r2SCAN ΔSCF on r2SCAN+rVV10 geometries run on pristine GaN(101̄0), C atom (bonded to 3 H and C; one of 2 alike) of intact adsorbed iPrOH, surface concentration Γ = 1.01 nm⁻² (remark: its lab check passed, but had no case like this; at best metastable, as a reacted form is lower) finished: BE(C 1s) relative to E_vac of the surface prior to adsorption (single-line experimental calibration) = 290.00 eV
PBEsol ΔSCF on r2SCAN+rVV10 geometries run on clean anatase TiO₂(101), C atom (bonded to N and 2 C; C-N 1.36 Å, C-C 1.40 to 1.41 Å) of intact adsorbed benzotriazole, surface concentration Γ = 0.86 nm⁻² (remark: its lab check passed, but had no case like this) finished: BE(C 1s) relative to E_vac of the surface prior to adsorption (single-line experimental calibration) = 291.06 eV
r2SCAN ΔSCF on r2SCAN+rVV10 geometries run on pristine copper (111) substrate, C atom (bonded to 3 H and Al; one of 2 alike) of intact adsorbed AlMe2(OiPr), surface concentration Γ = 0.67 nm⁻² (remark: its lab check passed, but had no case like this) finished: C 1s binding energy (referenced to the Fermi level, calibrated to one measured line) = 282.82 eV
RPBE ΔSCF on r2SCAN+rVV10 geometries run on bare Co(0001), C atom (bonded to H, C and N; one of 2 alike) of intact adsorbed 1,3-dimethylimidazol-2-ylidene, coverage 1.19 per nm² (remark: its lab check passed, but had no case like this; the hole is probably overscreened in this small cell; a charge-transfer final state, so the main line may lie higher) finished: C 1s binding energy (referenced to the Fermi level, calibrated to one measured line) = 285.85 eV
HSE06 ΔSCF on r2SCAN+rVV10 geometries run on amorphous HfO2 with 6.7 F per nm², C atom (bonded to O and 2 C; one of 2 alike) of intact adsorbed acetylacetone (enol), coverage 0.84 per nm² (remark: its lab check passed, but had no case like this; one small patch, and a learned potential made the glass; the surface is metastable, as it has a lower form; less sure, as electrons probably drifted into a level that the hole pulls down) finished: BE(C 1s) relative to E_vac of the surface prior to adsorption (single-line experimental calibration) = 293.82 eV
PBEsol ΔSCF on r2SCAN+rVV10 geometries run on α-cristobalite SiO2(101) with 4.9 single silanols per nm², C atom (in C8H17FeN2; bonded to H, N and 2 C; one of 2 alike) of the adsorbed product of the step O-H* + Fe(iPr-amd)2 → O-Fe(iPr-amd)* + HiPr-amd (iPr-amd = N,N'-diisopropylacetamidinato), coverage 0.61 per nm² (remark: its lab check passed, but had no case like this; the product may have lower forms; less sure, as electrons probably drifted into a level that the hole pulls down) finished: BE(C 1s) relative to E_vac of the surface prior to adsorption (single-line experimental calibration) = 290.98 eV
r2SCAN ΔSCF on r2SCAN+rVV10 geometries run on pristine molybdenum (110) substrate, C atom (bonded to 2 H, O and C; one of 4 alike) of intact adsorbed Hf(OEt)4, surface concentration Γ = 0.65 nm⁻² (remark: its lab check passed, but had no case like this) finished: C 1s binding energy (referenced to the Fermi level, calibrated to one measured line) = 286.13 eV
PBEsol ΔSCF on r2SCAN+rVV10 geometries run on OH-terminated m-ZrO₂(1̄11) (4.5 bridging OH nm⁻²), C atom (bonded to 2 H, C and P) of intact adsorbed BuPO3H2, surface concentration Γ = 0.75 nm⁻² (remark: its lab check passed, but had no case like this; at best metastable, as a reacted form is lower) finished: BE(C 1s) relative to E_vac of the surface prior to adsorption (single-line experimental calibration) = 290.02 eV